Substitutional As on the N site in beta-Si3N4 (neutral arsenic relaxed away from the 6h nitrogen position, 1×10²⁰ defects per cm³, mean over crystal directions) was studied in HSE06 (partly with r2SCAN force constants) + T-matrix and Boltzmann transport (remark: the same calculation in r2SCAN missed its lab check; may not be converged in the phonon mesh; this method makes the pure crystal's conductivity far too high), where its excess thermal resistivity at room temperature equals 8.8 m K/kW.